Calculated properties

Formula  Space group  Case  Theory  Energy change ΔE on forming the pair from isolated defects [eV]
In$_{2}$Pd$_{4}$LaSr$_{9}$  P1, triclinic  near configuration  PET-MAD-S 1.6 (machine-learned potential)  0.047